{"compound": "h-BN", "space_group": "P63/mmc", "system": "interstitial Mg", "method": "G₀W₀@r2SCAN + r2SCAN+rVV10 relaxation energies", "remark": "a lower state may be missing; the carriers may be the host's own; an unsure finite-size correction; the host's gap may be too narrow; not converged with the cell's size; not checked against measurements", "transition level above valence band (+2/+1) [eV]": 4.27}
{"compound": "a free-standing (100) film of 8 cation layers cut from non-polar orthorhombic (Pbcn) HfO2", "system": "indexed on a 4.9 × 5.7 × 5.2 Å cell, bare", "method": "r2SCAN+rVV10", "remark": "not checked against measurements", "effective coordination number in cation layer 1 (counted from the surface, mean of both faces)": 4.7, "effective coordination number in cation layer 2 (counted from the surface, mean of both faces)": 5.9, "effective coordination number in cation layer 3 (counted from the surface, mean of both faces)": 5.9, "effective coordination number in cation layer 4 (counted from the surface, mean of both faces)": 5.9}
{"compound": "gas-phase reaction TiCl2(NMe2)2 → TiCl2(NMe2) + NMe2", "method": "ωB97M(2)//PBE0-D3(BJ)", "remark": "not checked against measurements", "bond dissociation enthalpy at 298 K [kJ/mol]": 323.9}
{"compound": "GaN (wurtzite), Li content 12.5% and Nb content 12.5% of cation sites", "system": "stress-free, one quasi-random Ga36Li6Nb6N48 cell, uniform polarization reversal through the layered hexagonal structure", "method": "r2SCAN+rVV10", "remark": "this method missed its lab check; real films switch at far lower fields", "intrinsic coercive field from the path's steepest slope (forward) [MV/cm]": 20.9, "intrinsic coercive field from the path's steepest slope (backward) [MV/cm]": 20.0}